monoclinic HfO2 (space group P21/c), Al on Hf's site next to W on Hf's site, charge 0, spin 1/2, about C1 symmetry, nucleus: Hf with 7 O at 2.03 to 2.31 Å, 3.49 Å from the atom with the most spin by HSE06 → atomic spin population (Voronoi partitioning) 0.003 electrons, Nd↑ − Nd↓ in the atom's PAW sphere 0.002 electrons
4H-SiC, complex of substitutional P on the Si site and substitutional P on the C site (PSi–PC), 4H polytype, charge +1, spin 1/2, on the hexagonal site of C and the quasi-cubic site of Si, about Cs symmetry, nucleus: Si with 4 C at 1.88 to 1.89 Å, 2.77 Å from the atom with the most spin, mean of 2 alike by PBEsol on HSE06 geometries (remark: this charge is never the stable one) → atomic spin population (Voronoi partitioning) 0.040 electrons